DFT (r2SCAN) predicts that La₄O₁₂Zr₃ (P1̄, triclinic) (T = 600 K) has a κL along a in a single 100 nm grain of 2.0 W m-1 K-1, an intragranular κ_lat along the b axis (grain size 100 nm) of 2.3 W m-1 K-1 and an intragranular κ_lat along the c axis (grain size 100 nm) of 1.9 W m-1 K-1.

DFT (r2SCAN) gives AgAlS₄Si (I4̄, tetragonal) (T = 300 K) a κL along a in a single 100 nm grain of 1.4 W m-1 K-1, an intragranular κ_lat along the b axis (grain size 100 nm) of 1.4 W m-1 K-1 and an intragranular κ_lat along the c axis (grain size 100 nm) of 1.6 W m-1 K-1.

DFT (r2SCAN) predicts that GaMg₂N₄Sb (Pmn2₁, orthorhombic) (T = 600 K) has a κL along a in a single 100 nm grain of 17 W m-1 K-1, an intragranular κ_lat along the b axis (grain size 100 nm) of 7.9 W m-1 K-1 and an intragranular κ_lat along the c axis (grain size 100 nm) of 12 W m-1 K-1.

DFT (r2SCAN) gives magnesium niobate (P2₁/c, monoclinic) (T = 600 K) a κL along a in a single 100 nm grain of 3.0 W m-1 K-1, an intragranular κ_lat along the b axis (grain size 100 nm) of 2.1 W m-1 K-1 and an intragranular κ_lat along the c axis (grain size 100 nm) of 2.5 W m-1 K-1.

r²SCAN+rVV10 gives BaV2O2F8 (P-1) (at 600 K) a κL along a in a single 100 nm grain of 0.89 W m-1 K-1, an intragranular κ_lat along the b axis (grain size 100 nm) of 1.0 W m-1 K-1 and an intragranular κ_lat along the c axis (grain size 100 nm) of 0.91 W m-1 K-1.

DFT (r2SCAN) gives F₂Mg₃O₄Si norbergite (T = 600 K) a κL along a in a single 100 nm grain of 3.7 W m-1 K-1, an intragranular κ_lat along the b axis (grain size 100 nm) of 4.0 W m-1 K-1 and an intragranular κ_lat along the c axis (grain size 100 nm) of 4.4 W m-1 K-1.

r²SCAN+rVV10 gives BiIn₂Te₄ (P4/nnc, tetragonal) (T = 600 K) a κL along a in a single 100 nm grain of 0.43 W m-1 K-1, an intragranular κ_lat along the b axis (grain size 100 nm) of 0.43 W m-1 K-1 and an intragranular κ_lat along the c axis (grain size 100 nm) of 0.81 W m-1 K-1.

DFT (r2SCAN) gives O₇Ta₂Th (C2/m, monoclinic) (T = 300 K) a κL along a in a single 100 nm grain of 1.5 W m-1 K-1, an intragranular κ_lat along the b axis (grain size 100 nm) of 4.1 W m-1 K-1 and an intragranular κ_lat along the c axis (grain size 100 nm) of 2.0 W m-1 K-1.